Simulation summary

Si(111), with one H on each top Si atom, etch step (*Si)Si(OH)3 + HF(g) → *SiH + SiF(OH)3(g) (HF breaking the last Si-Si back bond), 1.15 nm² cell by r2SCAN+rVV10 -> r(Si–H) (newly formed bond, product) 1.50 Å